DFT results

monoclinic Cs3Ca2US6 in C2/m / r²SCAN+rVV10 / spin splitting between the valence band edges 0.68 eV / fully spin-polarised energy range at the bottom of the conduction band 0.39 eV
cubic CrAsSe in P213 / r²SCAN / spin splitting between the valence band edges 0.07 eV / fully spin-polarised energy range at the bottom of the conduction band 0.39 eV
KEuSiS4 in P21 / r²SCAN / spin splitting between the valence band edges 0.20 eV / fully spin-polarised energy range at the bottom of the conduction band 3.71 eV
rhombohedral LaCeAl2O6 in R32 / r²SCAN+U / spin splitting between the valence band edges 2.17 eV / fully spin-polarised energy range at the bottom of the conduction band 0.29 eV
CrTi3V2(PO4)6 in R3 / r²SCAN+U / spin splitting between the valence band edges 0.25 eV / fully spin-polarised energy range at the bottom of the conduction band 0.09 eV
rhombohedral CuFeF6 in R-3 / r²SCAN+U / spin splitting between the valence band edges 0.55 eV / fully spin-polarised energy range at the bottom of the conduction band 2.06 eV
trigonal NaNiInCl6 in P-31c / r²SCAN+U / spin splitting between the valence band edges 0.12 eV / fully spin-polarised energy range at the bottom of the conduction band 0.60 eV
trigonal KCeCr2O8 in P-3m1 / r²SCAN+U / spin splitting between the valence band edges 2.79 eV / fully spin-polarised energy range at the bottom of the conduction band 0.03 eV